r2SCAN gives the (114) Mn₃B₄ surface in No. 71 a work function of 4.4 eV.